Computed values

H-covered Si(001)-2×1, band of the symmetric B-H stretch of BH2 bonded to Ge and Si (one mode per cell) at the reacting site after the step BH3(g) + H* → BH2* + H2(g) (at a surface Ge atom next to Si), 2.4 nm² cell / r2SCAN+rVV10 (remark: not checked against measurements; the product may have lower forms) / infrared intensity (per cell, field normal to the surface) 3.7 km/mol
(101)-oriented alpha-cristobalite SiO2 with 4.9 Q3 Si-OH surface sites per nm², band of the O-H stretch of weakly hydrogen-bonded OH bonded to Si (one mode per cell) at the reacting site before the step Hf-O-H* + SiMe3(NMe2) → Hf-O-SiMe3* + HNMe2 (earlier: HfCl4 binds at O-H and loses Cl as HCl, then H2O replaces the grafted group's Cl with OH, releasing HCl (three times)), slab model with a cell area of 1.6 nm² / DFT (PBEsol) (remark: not checked against measurements) / infrared intensity (per cell, field normal to the surface) 13 km/mol
amorphous InGaZnO4 with 6.9 OH per nm², band of the Ga-O stretch of O bonded to Ga and Si (mixed with the Si-O stretch of O bonded to Ga and Si; 2 modes per cell) at the reacting site after the step O-H* + O-SiH2(NHtBu)* → (O)2SiH2* + tBuNH2 (earlier: SiH2(NHtBu)2 binds at O-H and loses NHtBu as tBuNH2), 1.2 nm² cell / rev-vdW-DF2 (remark: not checked against measurements; one small patch, and a learned potential made the glass; the product may have lower forms) / infrared intensity (per cell, field normal to the surface) 15 km/mol
bare β-Si3N4(0001), band of the C-H stretch of CH3 bonded to N (the higher in wavenumber of 2 such; one mode per cell) at the reacting site after the step SiMe3(NMe2) → SiMe3* + NMe2*, 1.5 nm² cell / DFT (PBEsol) (remark: not checked against measurements; the product may have lower forms) / infrared intensity (per cell, field normal to the surface) 0.1 km/mol